Computed values

| compound | case | functional | remark | infrared intensity (per cell, field normal to the surface) [km/mol] |
|---|---|---|---|---|
| α-cristobalite SiO2(101) with 4.9 single silanols per nm² | band of the rock of CH3 bonded to C (mixed with the N-C stretch of CH2 bonded to C and N; C-C stretch of CH3 bonded to C; the 2nd highest in wavenumber of 3 such; one mode per cell) at the reacting site after the step O-H* + Hf(NEtMe)4 → O-Hf(NEtMe)3* + HNEtMe, 1.6 nm² cell | r2SCAN+rVV10 | not checked against measurements; the product may have lower forms | 2.4 |